Computed values

## the (10-15)[1-210] symmetric tilt grain boundary in hcp Os
r²SCAN results
remark: not checked against measurements
work of separation: 5.18 J/m²

## bare Si(100), with buckled dimers (p(2×2)), reaction SiCl4 → SiCl3* + Cl* (dissociative adsorption), 1.18 nm² cell
rev-vdW-DF2//r²SCAN+rVV10 results
remark: not checked against measurements
adsorption energy before reaction (negative if bound): -0.48 eV
reaction energy (from the separated reactants to the product): -2.21 eV
reaction energy (from the separated reactants to the product, at the best site found): -2.50 eV

## SrTiO$_{3}$ with the perovskite structure, (110) film at +2% biaxial strain, space group Cc, pseudocubic axes a ≤ b, single domain at 0 K and fixed strain
LDA results
remark: the same calculation in r2SCAN+rVV10 missed its lab check; seems to include a switch that may be irreversible; the cell is polar, so this may be a frozen ferroelectric's response; its symmetry isn't settled; omits the quantum motion that keeps real SrTiO3 non-polar
permittivity between fields of ±1 MV/cm (normal to the film): 230
polarization induced by 1 MV/cm (normal to the film): 20.28 μC/cm²
energy density stored at 1 MV/cm (normal to the film): 4.31 J/cm³

## W-substituted In$_{2}$O$_{3}$ (Ia-3, 3.12% of In atoms replaced, dopant density 9.5×10²⁰ cm⁻³), neutral dopants periodically arranged on sites of symmetry 2 with 6-fold oxygen coordination, undoped lattice constants from r2SCAN, SOC omitted
TASK on r²SCAN geometries results
remark: not checked against measurements; another form is close in energy, and other methods may prefer it
mean energy of the minority-spin W d level in the conduction band (above the valence band edge): 5.78 eV
bottom of the minority-spin W d level in the conduction band (above the valence band edge): 5.28 eV
top of the minority-spin W d level in the conduction band (above the valence band edge): 6.35 eV
filling of the minority-spin W d level in the conduction band: 0.0 %
share on W of the minority-spin W d level in the conduction band: 49 %

## a C dangling bond (backed by three Si) near the interface of Al2O3 on 4H-SiC(0001), 0.9 Å into the 4H-SiC from interface 2, the C face, (000-1), of 4H-SiC against Al2O3, total charge +1, reaction: among the atoms of C-H + H in a bond of the channel, a step that breaks C-Si, C-H and Al-H and forms C-H and C-Al
HSE06 results
remark: one path at one site in one model; a more direct path may be much lower; the products have a lower arrangement; this method missed its lab check
reverse barrier: 0.56 eV

## gaseous AlMe(NH2)2, name: diamido(methyl)aluminium
ωB97M-V without VV10//ωB97X-D3(BJ) results
dipole moment: 0.49 D

## hydroxylated rutile SnO$_{2}$(110) with terminal OH at 4.7 nm⁻² and bridging OH at 4.7 nm⁻², reaction (O)2Sn(NMe2)2* + H2O → (O)2Sn(NMe2)(OH)* + HNMe2 (co-reactant's ligand exchange; following O-H* + Sn(NMe2)4 → O-Sn(NMe2)3* + HNMe2 and then O-H* + O-Sn(NMe2)3* → (O)2Sn(NMe2)2* + HNMe2; the grafted Sn is bonded to two O of the surface), periodic surface cell, 1.29 nm²
r²SCAN+rVV10 results
remark: sensitive to the slab's thickness; the starting fragment isn't quite the equation's
length of the new Sn-O bond in the product: 1.95 Å

## clean molybdenum (110) surface, tricarbonyl(trimethylenemethane)ruthenium adsorbed on a full inhibitor layer of butylphosphonic acid (bound by BuPO3H2 → PC4H10O3* + ½ H2; 5.9 per nm²), simulation cell cross-section 1.54 nm²
r²SCAN+rVV10 results
remark: not checked against measurements
molecular adsorption energy (negative if bound): -0.37 eV

## Si-H bond oxidation by H$_{2}$O$_{2}$ in water (SiGe cluster model Si(GeH$_{3}$)$_{3}$-H), concerted oxidation pathway, an alternative to the lowest one located, 3 additional explicit waters, etchant concentration 1 mol/L
ωB97M-V/C-PCM//B3LYP-D4 results
remark: this method missed its lab check; probably too high, as this functional overestimates saddles with a long O-O bond
Gibbs energy barrier at 25 °C (largest rise from the reactants or any minimum reached first): 184.9 kJ/mol

## atomic I adsorbed on Si-terminated Mo3Si(110) precovered with 8.9 Si per nm², cell cross-section 1.35 nm^2
RPBE//rev-vdW-DF2 results
remark: the same calculation in rev-vdW-DF2 missed its lab check on clean surfaces
adsorption energy (negative if bound): -2.05 eV
change in adsorption energy from the clean surface (positive if weaker): -0.03 eV

## the reaction Mo(NH)F6* → Mo(HF)NF5* on Mo/N-terminated β-Mo2N(001)
rev-vdW-DF2 results
remark: a reactant or product has no intact minimum; further bonds break past the saddle
N-H distance in the transition state (breaking bond): 1.23 Å
F-H distance in the transition state (forming bond): 1.21 Å
magnitude of the transition state's imaginary frequency (rigid slab): 973 cm-1
net Bader charge on the adsorbate in the transition state: -1.75 e
zero-point correction to the forward barrier: -0.12 eV

## C$_{2}$H$_{5}$ adlayer on Al-terminated Al$_{3}$Ta(110), cell cross-section 1.4 nm^2
RPBE//rev-vdW-DF2 results
remark: not checked against measurements; may be far too high, as forms that rebuild the surface were set aside
mean formation energy per adsorbate (8.6 per nm², against CH4(g) and H2(g)): 2.60 eV

## C dangling bond (three Si back bonds) near the interface of SiO$_{2}$ with the polar faces of 4H-SiC, 0.8 Å into the 4H-SiC from interface 2, the C face, (000-1), of 4H-SiC against SiO2, total charge -1, reaction: C-H + H in a bond of the channel → bare C + H2
r²SCAN results
remark: one path at one site in one model; the same calculation in HSE06 missed its lab check
forward barrier: 1.03 eV
reverse barrier: 0.86 eV
reaction energy (final less initial state): 0.17 eV

## gaseous RuO3F⁺, singlet, cation of: fluorotrioxoruthenium
ωB97X-D3(BJ) results
Hirshfeld charge on the Ru atom: 1.28 e
Hirshfeld charge on each O atom: -0.06 e
Hirshfeld charge on the F atom: -0.09 e

## gaseous AlCl3(SMe2), name: trichloro(dimethyl sulfide)aluminium
ωB97X-D3(BJ) results
zero-point energy: 2.277 eV

## the aqueous reaction HCl + Ge(OH)(GeH3)3 → H2O + GeCl(GeH3)3, undissociated molecules at 1 mol/L in pure water, no explicit solvent
ωB97M-V/SMD//B3LYP-D4 results
remark: checked against only a few measurements
Gibbs energy of reaction at 25 °C: -61.2 kJ/mol
electronic energy of reaction: -77.3 kJ/mol

## C$_{6}$H$_{6}$⁺ + Mo dissociation channel of gaseous Mo(C$_{6}$H$_{6}$)⁺
ωB97M-V//ωB97X-D3(BJ) results
remark: not checked against measurements
dissociation energy at 0 K: 4.37 eV

## La4RuCd (F-43m), r2SCAN structure
r²SCAN+SOC results
ballistic conductance per area (across the (001) plane): 0.182 ×10¹⁵ S/m²
ballistic conductance per area (across the (110) plane): 0.181 ×10¹⁵ S/m²
ballistic conductance per area (across the (111) plane): 0.181 ×10¹⁵ S/m²

## isolated neutral Zn–Cd atom pair, lowest state found, V(r)/(Z_1Z_2e²/4πε_0r)
scalar-relativistic r²SCAN results
remark: not checked against measurements
screening function (0.8 Å apart): 0.0156
screening function (0.9 Å apart): 0.0111
screening function (1 Å apart): 0.00795
screening function (1.1 Å apart): 0.00559
screening function (1.2 Å apart): 0.00389
screening function (1.3 Å apart): 0.00271

## wurtzite GaN co-doped with Mg (16.7% of cation sites) and Hf (16.7% of cation sites), fully relaxed, single Ga$_{32}$Mg$_{8}$Hf$_{8}$N$_{48}$ SQS
r²SCAN+rVV10 results
remark: not checked against measurements
static permittivity perpendicular to c (at fixed strain): 10.16
static permittivity along c (at fixed strain): 12.33

## bare Cu(111) substrate, ordered monolayer of the thiol C11H24OS (R-SH → RS* + ½ H2, R = 11-hydroxyundecyl), 1-molecule cell, 4.55 molecules/nm²
optB88-vdW on rev-vdW-DF2 geometries results
remark: not checked against measurements; noisy by about 0.05 eV
work function of the uncoated surface: 5.09 eV

## the gas-phase dissociation FeI(CO)2 → FeI(CO) + CO
r²SCAN-D4//ωB97X-D3(BJ) results
remark: not checked against measurements
bond dissociation energy at 0 K: 1.08 eV

## amorphous InGaZnO$_{4}$ quenched at 270 K/ps, Ga atom (bonded to 4 O; 3.81 Å from the defect) at interstitial H (charge -1; as a hydroxyl; nearest metals Ga at 2.5 Å, Zn at 2.6 Å, Zn at 2.7 Å, In at 2.7 Å and Zn at 2.8 Å)
HSE06 on r²SCAN geometries results
remark: such values missed their lab check; a learned potential made the glass; it may ionize in a larger cell; metals trap two of the electrons, and in HSE06 such forms are almost never as stable as charge +1; includes a lasting rearrangement of the glass
quadrupole coupling C_Q of ⁷¹Ga: 22.9 MHz

## gas-phase abstraction Ni(tmeda)Cl2 + CH3 → Ni(CH3N(CH2)CH2CH2N(CH3)CH3)Cl2 + CH4, tmeda: tetramethylethylenediamine
r²SCAN-D4//ωB97X-D3(BJ) results
remark: the same calculation in ωB97M-V missed its lab check on transition metals' reaction enthalpies; spin-contaminated
reaction enthalpy at 298 K: -112.2 kJ/mol